First-principles data

The reaction Zr(NEtMe)4 → Zr(NEtMe)3* + NEtMe* (dissociative adsorption) on bare Si(100)-p(2×2) with asymmetric dimers (1.18 nm² cell) was studied in r²SCAN+rVV10 (remark: crowded by its periodic images; the saddle covers only a later part of the step), where its TS bond length of the new Zr-Si bond equals 2.87 Å, its TS bond length of the new N-Si bond equals 1.78 Å and its saddle-point distance R(Zr···N) of the bond broken in the reaction equals 3.18 Å.